Computed values

## TiTaAlC in P-3m1, P-3m1 order with 17% unlike pairs
RPBE results
remark: doubtful: it includes the strain energy of another functional's geometry
energy relative to the P-3m1 order with 0% unlike pairs: -14.45 meV/atom

## AlTaHfC in P-6m2
PBE results
remark: doubtful
energy relative to the P-3m1 order with 0% unlike pairs: -24.44 meV/atom

## HfNbAlC in P63mc
PBE results
remark: doubtful
energy relative to the P-3m1 order with 0% unlike pairs: -21.78 meV/atom